First-principles data

orthorhombic BaCaSi [Pnma, orthorhombic]
functional: DFT (r2SCAN)
volume: 33.0 Å³/atom

Ta3Re2C3 [I4/mmm]
functional: DFT (PBE)
formation energy: -0.49 eV/atom